{"compound": "amorphous InGaZnO4 (cooled at 3 K/ps)", "system": "O atom (bonded to 1 In, 1 Ga and 2 Zn at 1.89 to 2.16 Å), defect-free, quenched sample 4", "method": "r2SCAN with semicore states", "remark": "such values missed their lab check; a learned potential made the glass", "NQCC C_Q for ¹⁷O [MHz]": -2.62}